First-principles data

According to r2SCAN+rVV10, WCl5 adsorbed on bare Pd(111) (coverage 0.95 per nm², intact) has a shortest bond from adsorbate W to surface Pd of 2.63 Å, a shortest bond from adsorbate Cl to surface Pd of 2.40 Å and a largest change in W-Cl bond length on adsorption of 0.206 Å.